Simulation summary

low-cristobalite SiO2 (101) facet terminated by single silanols at 4.9/nm², O atom (in HHfI2O; bonded to H and Hf; accepting an H bond from O) of the adsorbed product of the step O-HfI3* + H2O → O-HfI2(OH)* + HI (earlier: HfI4 binds at O-H and loses I as HI), adsorbate coverage of 0.61 per nm² by HSE06 ΔSCF on r2SCAN+rVV10 geometries (remark: not checked against measurements; the product may have lower forms) -> O 1s CLS relative to O coordinated to 2 H in an isolated H2O molecule -2.05 eV
the gas-phase reaction Cu(Me-amd)2 → Cu(Me-amd) + Me-amd, Me-amd: N,N'-dimethylacetamidinato by a collision-limit estimate on r2SCAN-D4//PBE0-D3(BJ) (remark: not checked against measurements) -> upper-limit estimate of log10(k∞ / s⁻¹) at T = 200 °C -13.2, upper-limit estimate of log10(k∞ / s⁻¹) at T = 300 °C -7.5, upper-limit estimate of log10(k∞ / s⁻¹) at T = 400 °C -3.4
gaseous AsH3⁺, doublet, cation of: arsine by ωB97X-D3(BJ) -> zero-point energy EZP 0.604 eV
gas-phase reaction GeH3(NiPr2) → GeH4 + iPrN=CMe2 by transition-state theory on ωB97M-V//PBE0-D3(BJ) (remark: not checked against measurements) -> log10 of the first-order rate coefficient at the high-pressure limit, in s⁻¹, at 200 °C -20.3, log10 of the first-order rate coefficient at the high-pressure limit, in s⁻¹, at 300 °C -14.4, log10 of the first-order rate coefficient at the high-pressure limit, in s⁻¹, at 400 °C -10.3